First-principles data

1. the reaction Si2H6* + Cl* → SiH3SiH2* + HCl* on Si-terminated TiSi(210) (axes b < c < a): harmonic transition-state theory on rev-vdW-DF2 (remark: this method missed its lab check on barriers; an adsorbate has partly split; the barrier may be too low, as DFT didn't follow the whole path; the barrier may be far too high, as the path may not begin at the reactant's lowest pose) log10 of the forward rate constant in s⁻¹ (200 °C, per site at unit coverages) -8.4, log10 of the forward rate constant in s⁻¹ (300 °C, per site at unit coverages) -4.5, log10 of the forward rate constant in s⁻¹ (400 °C, per site at unit coverages) -1.8